With vdW-DF-C09, we obtain for Y_Ba in cubic barium fluoride (substituted fraction x = 1/8) a substitution energy of 1.95 eV. Calculations on the (100) NiPtGeSi surface in Pmn21 (film 7.0 angstroms in thickness) with PW91 yield a workfunction of 4.81 eV.